DFT results

Task: estimate the detailed balance with unit sticking on RPBE//rev-vdW-DF2 result for AlCl on the (110) surface of molybdenum (remark: the same calculation in rev-vdW-DF2 missed its lab check on binding energies; some starts fell apart, so it may be short-lived).
Answer: log10 of the desorption rate constant in s⁻¹ (200 °C) -9.2, log10 of the desorption rate constant in s⁻¹ (300 °C) -4.9 and log10 of the desorption rate constant in s⁻¹ (400 °C) -1.9

Task: estimate the detailed balance with unit sticking on rev-vdW-DF2 result for SiI3CH3 adsorbed on Si-terminated C49-TiSi2(021) (axes a < c < b) (remark: this method missed its lab check on binding energies).
Answer: log10 of the desorption rate constant in s⁻¹ (200 °C) 11.6, log10 of the desorption rate constant in s⁻¹ (300 °C) 12.5 and log10 of the desorption rate constant in s⁻¹ (400 °C) 13.1

Task: estimate the detailed balance with unit sticking on r2SCAN+rVV10//rev-vdW-DF2 result for HCN on the (101̄1) surface of ruthenium (remark: the same calculation in rev-vdW-DF2 missed its lab check on binding energies).
Answer: log10 of the desorption rate constant in s⁻¹ (200 °C) -11.1, log10 of the desorption rate constant in s⁻¹ (300 °C) -6.2 and log10 of the desorption rate constant in s⁻¹ (400 °C) -2.8

Q: What does detailed balance with unit sticking on RPBE//rev-vdW-DF2 give for Zn(C₂H₅)F on the (111) surface of iridium (remark: the same calculation in rev-vdW-DF2 missed its lab check on binding energies; some starts fell apart, so it may be short-lived)?
A: The log10 of the desorption rate constant in s⁻¹ (200 °C) is 12.2, the log10 of the desorption rate constant in s⁻¹ (300 °C) is 12.8 and the log10 of the desorption rate constant in s⁻¹ (400 °C) is 13.2.